We ran B3LYP-D4/C-PCM on the first intermediate in the aqueous oxidation of the Si-Si bond of SiH2(OH)-SiH3 (a cluster model of silicon) by H2O2 with F⁻ (3 further explicit waters, etchant at 1 mol/L, its parts already together, multistep oxidation; at this point: adduct) and found that its distance between the central Si and the leaving Si is 2.367 Å.
We ran LAK on r2SCAN geometries on a Zn atom (bonded to 4 O at 1.89 to 2.04 Å) in non-crystalline In-Zn oxide of metal composition In:Zn = 1:5 (quenched structure 4, no defects) (remark: such values missed their lab check; a learned potential made the glass; the sign means little, as η is near 1) and found that its ⁶⁷Zn quadrupole coupling constant (C_Q) is 26.4 MHz.
When formation of cyclo[CH(SiH)CHCHCHCH]* and H* from cyclo[CH(SiH$_{2}$)CHCHCHCH]* on the Ti$_{5}$Si$_{3}$(0001) facet with Si/Ti termination is calculated with harmonic transition-state theory on optB88-vdW//rev-vdW-DF2 (remark: the same calculation in rev-vdW-DF2 missed its lab check on barriers; the program warned about an electronic state; the barrier may be too low, as DFT didn't follow the whole path), the log10 of the rate constant of the forward reaction in s⁻¹ at 200 °C is 6.7, the log10 of the rate constant of the forward reaction in s⁻¹ at 300 °C is 7.9, the log10 of the rate constant of the forward reaction in s⁻¹ at 400 °C is 8.8 and the log10 of the reverse reaction rate per site in s⁻¹ at unit coverages and 300 °C is 2.8.
We ran RPBE on rescaled r2SCAN geometries on an extra Br atom in amorphous TaN (in one cell, at the highest saddle of the easiest endless path, with nearby atoms N 2.36, Ta 2.36, Ta 2.50, Ta 2.83, Ta 2.87 Å away, without zero-point energy) (remark: not checked against measurements; a saddle's energy may be too low, if the glass itself settled; for H in metallic glasses such barriers are mostly above the measured ones; a learned potential made the glass) and found that its activation energy for permeation per atom relative to Br$_{2}$ gas is 6.10 eV and its diffusion energy barrier is 5.65 eV.
We ran r2SCAN+rVV10 on the band of the O-H stretch of OH bonded to Ga and Si (one mode per cell) at the reacting site after the step O-SiH2(NHtBu)* + H2O → O-SiH2(OH)* + tBuNH2 (earlier: SiH2(NHtBu)2 binds at O-H and loses NHtBu as tBuNH2) on a-InGaZnO$_{4}$ surface at a coverage of 6.9 OH/nm² (cell area 1.2 nm²) (remark: one small patch, and a learned potential made the glass; the product may have lower forms) and found that its average length of the stretching bonds is 0.969 Å and its k$_{∥}$ (Cartesian, interatomic, along the bond) is 46.5 eV/Å².
We ran HSE06-D3//r2SCAN+rVV10 on acetylacetone (enol) adsorbed on β-Si3N4(10-10) with 4.5 NH2 and 4.5 NH per nm² (coverage 0.76 per nm², reacted: split into C5H7O2 (unbound) and H (on N), 1 O-H bond opened) (remark: not checked against measurements; other products may be lower) and found that its reactive adsorption energy relative to the gas-phase molecule (negative = exothermic) is -1.14 eV.
When a C atom (bonded to 3 H and O) of intact adsorbed MeOH on Al$_{2}$O$_{3}$(0001) (α phase, hydroxylated, terminal OH: 5.1 nm⁻², bridging OH: 5.1 nm⁻²) (0.73 nm⁻² coverage) is calculated with r2SCAN+rVV10 (remark: a bond of the surface opens), the internuclear distance of the carbon-hydrogen bond is 1.09 Å, the internuclear distance of the carbon-oxygen bond is 1.45 Å and the vertical offset Δz from the highest non-H atom of the pre-adsorption surface is 1.1 Å.
When the gas-phase dissociative ionization e⁻ + Ge(NH2)(dmamp) → Ge(NH2)⁺ + dmamp + 2 e⁻ (dmamp: 1-dimethylamino-2-methyl-2-propoxo) is calculated with B2GP-PLYP-D3(BJ)//ωB97X-D3(BJ) (remark: not checked against measurements), the 0 K thermochemical threshold energy is 11.14 eV.
When the reaction Mg-O + HF → Mg-F + H-O of one molecule with one Mg-O bond in MgAl$_{2}$O$_{4}$ in non-crystalline form (one Mg–O bond (1.96 Å, chosen for a low saddle-point energy), Mg under attack 5-fold coordinated by O, leaving O shared by 2 Al and 1 Mg at 109° and 133° to the bond) is calculated with r2SCAN+rVV10 (remark: this method missed its lab check on reaction energies; a learned potential made the glass; other bonds change too; the search is unsure in glasses with a metal; the attacked bond doesn't fully break), the Gibbs free energy of reaction at 25 °C with each gas at 1 bar is -0.26 eV, the Gibbs free energy of reaction at 400 °C with each gas at 1 bar is 0.32 eV and the Gibbs free energy of reaction at 900 °C with each gas at 1 bar is 1.07 eV.
We ran r2SCAN ΔSCF on r2SCAN+rVV10 geometries on a surface In atom (bonded to 5 O, and to O of the adsorbate; 1.6 Å below the adsorbate-free surface's top heavy atom) beside reacted acetylacetone (enol) (split into C5H7O2 (on In) and H (on O)) on fluorinated bixbyite In$_{2}$O$_{3}$(111) surface (3.4 bridging F/nm²) (0.56 nm⁻² coverage) (remark: its lab check passed, but had no case like this; other products may be lower) and found that its E$_{B}$(In 3d5/2) − E$_{B}$(substrate In 3d5/2) is 0.19 eV, its initial-state part of BE(In 3d5/2) − BE(substrate In 3d5/2) is 0.14 eV and its screening component of the substrate-referenced indium 3d5/2 binding-energy shift is 0.05 eV.
We ran r2SCAN+rVV10 on the antipolar Pbca phase of Hf$_{0.5}$Zr$_{0.5}$O$_{2}$ with Sr substituted on 6.25% of the cation sites and 3.12% of the O sites vacant for charge compensation (lattice-matched to the polar phase's (111) plane under -2% biaxial strain, own minimum-energy orientation, cation disorder from a single Hf$_{15}$Zr$_{15}$Sr$_{2}$O$_{62}$ SQS) and found that its Sr effective coordination number is 6.2, its mean bond length of strontium atoms is 2.464 Å, its Hf effective coordination number is 6.6, its mean bond length of hafnium atoms is 2.112 Å, its Zr effective coordination number is 6.5 and its mean bond length of zirconium atoms is 2.130 Å.
We ran r²SCAN on Ag on Zr's site in monoclinic ZrO2 (P21/c) (net spin 1 μB at charge -2 and 0 μB at charge -3) (remark: such values missed their lab check) and found that its ΔE$_{rel}$ at q = -2, initial geometry q = -3 is 0.94 eV, its S (q = -2, from the q = -3 geometry) is 40, its ħω_eff, charge state q = -2, along the -2/-3 configuration coordinate is 18 meV, its ΔE$_{rel}$ at q = -3, initial geometry q = -2 is 1.08 eV, its S (q = -3, from the q = -2 geometry) is 46 and its ħω_eff, charge state q = -3, along the -2/-3 configuration coordinate is 19 meV.
We ran rev-vdW-DF2 with HSE06 band edges on Te$_{Se}$ in ZnSe (chemical potentials referenced to the elemental phases) (remark: not checked against measurements) and found that its formation energy (E$_{F}$ = E$_{g}$/2) is 0.77 eV and its equilibrium charge state for a mid-gap Fermi level is 0.00 e.
When GeO$_{2}$/Ge(001) interface with a nearby oxygen vacancy (0.6 Å into the amorphous GeO2 from interface 1, total charge 0, reaction: among the atoms of Ge-Ge + NH3, a step that breaks N-H and forms Ge-H) is calculated with r2SCAN + harmonic transition-state theory (remark: one path at one site in one model; a more direct path may be much lower; an end point may not be fully relaxed; only H's modes are counted; no tunnelling; not checked against measurements), the reverse H/D kinetic isotope effect at 125 °C is 2.3 and the reverse H/D kinetic isotope effect at 400 °C is 1.8.
We ran rev-vdW-DF2 on Al(CH3CH(CH2)CH3)2(Me-amd) adsorbed on Al/Cu-terminated θ-CuAl2(101) (Me-amd: N,N'-dimethylacetamidinate) (remark: this method missed its lab check on binding energies) and found that its Gibbs adsorption energy within the harmonic approximation at 200 °C and 10 Pa is 0.02 eV, its Gibbs adsorption energy within the harmonic approximation at 300 °C and 10 Pa is 0.35 eV and its Gibbs adsorption energy within the harmonic approximation at 400 °C and 10 Pa is 0.67 eV.
We ran DD-PBE0 on HSE06 geometries on the Mn$_{i}$-Au$_{Si}$ complex in Si (charge 0, spin 2, about Cs symmetry, nucleus: Si with 4 Si at 2.32 to 2.36 Å, 4.83 Å from the atom with the most spin) (remark: sensitive to the k-mesh) and found that its ∫(ρ↑ − ρ↓) dV over the atom's Voronoi cell is 0.044 electrons.